compound & symmetry & functional & density [g/cm³] & energy above competing phases [meV/atom] \\
\hline
Ti2SiO5 & #141 & r2SCAN+U & 3.60 & -15 \\